## Co4MoTa (F-43m), neutral Co-on-Mo antisite, calculated in a cell of 24 atoms
PBE results
D(E) averaged from about 0.4 eV below to about 0.4 eV above E_F: 1.502 states/eV per atom
spin polarization near the Fermi level: -19.75 %
total magnetic moment per cell: 11.17 Bohr magnetons
highest spin magnetic moment among all atomic sites: 1.386 Bohr magnetons